Au3 Ge4 Pd1 Sr2 (No. 21) | r2SCAN | avg. distance from Au to its 4 NNs: 2.628 Å